crystal	system	functional	remark	result
gaseous AgBr	name: silver monobromide	ωB97X-D3(BJ)	-	zero-point vibrational energy (ZPVE) 0.016 eV; harmonic vibrational wavenumber 252 cm^-1
gaseous BH2(SiMe3)⁻	doublet, anion of: (trimethylsilyl)borane	ωB97X-D3(BJ)	-	zero-point vibrational energy (ZPVE) 3.487 eV
gaseous SiMe2(OSiMe3)2⁺	doublet, cation of: octamethyltrisiloxane	ωB97X-D3(BJ)	-	zero-point vibrational energy (ZPVE) 8.327 eV
gaseous AlMe(OMe)2⁺	doublet, cation of: dimethoxo(methyl)aluminium	ωB97X-D3(BJ)	-	zero-point vibrational energy (ZPVE) 3.195 eV
gaseous TaOBr2⁺	singlet, cation of: dibromooxotantalum	ωB97X-D3(BJ)	-	zero-point vibrational energy (ZPVE) 0.137 eV
gaseous AlMe(NiPr2)⁺	singlet, cation of: (diisopropylamido)(methyl)aluminium	ωB97X-D3(BJ)	-	zero-point vibrational energy (ZPVE) 6.299 eV
gaseous Fe(C4H6)	name: (butadiene)iron	ωB97X-D3(BJ)	-	zero-point vibrational energy (ZPVE) 2.335 eV
gaseous GaBr2⁺	singlet, cation of: gallium dibromide	ωB97X-D3(BJ)	-	zero-point vibrational energy (ZPVE) 0.058 eV
gaseous Mo(CO)2(CNMe)⁺	doublet, cation of: dicarbonyl(methyl isocyanide)molybdenum	ωB97X-D3(BJ)	a ground state's spin is unsure	zero-point vibrational energy (ZPVE) 1.759 eV
gaseous TiCl3(NEt2)⁺	doublet, cation of: trichloro(diethylamido)titanium	ωB97X-D3(BJ)	the ion is at best metastable	zero-point vibrational energy (ZPVE) 3.915 eV
gaseous ReI⁺	sextet, cation of: rhenium monoiodide	ωB97X-D3(BJ)	-	zero-point vibrational energy (ZPVE) 0.016 eV; harmonic vibrational wavenumber 256 cm^-1
gaseous HfCp(OH)	name: (cyclopentadienyl)(hydroxo)hafnium	ωB97X-D3(BJ)	-	zero-point vibrational energy (ZPVE) 2.630 eV
gaseous B(NH3)⁺	singlet, cation of: ammineboron	ωB97X-D3(BJ)	-	zero-point vibrational energy (ZPVE) 1.052 eV; lowest harmonic vibrational frequency 692 cm^-1; maximum harmonic wavenumber ν̃_max 3426 cm^-1
gaseous TiF4(C2H4)⁺	doublet, in loosely held pieces, cation of: (ethylene)tetrafluorotitanium	ωB97X-D3(BJ)	-	zero-point vibrational energy (ZPVE) 1.651 eV
gaseous AlH(NEtMe)	name: (ethylmethylamido)hydridoaluminium	ωB97X-D3(BJ)	-	zero-point vibrational energy (ZPVE) 3.194 eV
gaseous AuCl⁻	doublet, anion of: gold monochloride	ωB97X-D3(BJ)	-	zero-point vibrational energy (ZPVE) 0.015 eV; harmonic vibrational wavenumber 242 cm^-1
gaseous LuCl⁻	doublet, anion of: lutetium monochloride	ωB97X-D3(BJ)	more diffuse functions might bind the anion more	zero-point vibrational energy (ZPVE) 0.019 eV; harmonic vibrational wavenumber 302 cm^-1
gaseous SO2F	name: fluorodioxosulfur	ωB97X-D3(BJ)	-	zero-point vibrational energy (ZPVE) 0.292 eV
gaseous AsO⁺	singlet, cation of: arsenic monoxide	ωB97X-D3(BJ)	-	zero-point vibrational energy (ZPVE) 0.075 eV; harmonic vibrational wavenumber 1217 cm^-1
gaseous Bi(NH2)⁺	doublet, cation of: amidobismuth	ωB97X-D3(BJ)	-	zero-point vibrational energy (ZPVE) 0.668 eV
gaseous PCl2(OtBu)⁻	doublet, anion of: (tert-butoxy)dichlorophosphine	ωB97X-D3(BJ)	-	zero-point vibrational energy (ZPVE) 3.506 eV
gaseous SbI2	name: antimony diiodide	ωB97X-D3(BJ)	-	zero-point vibrational energy (ZPVE) 0.032 eV
gaseous GaBr3(C2H4)⁻	doublet, anion of: tribromo(ethylene)gallium	ωB97X-D3(BJ)	-	zero-point vibrational energy (ZPVE) 1.457 eV
gaseous Ga(EtCp)⁺	doublet, cation of: (ethylcyclopentadienyl)gallium	ωB97X-D3(BJ)	-	zero-point vibrational energy (ZPVE) 3.777 eV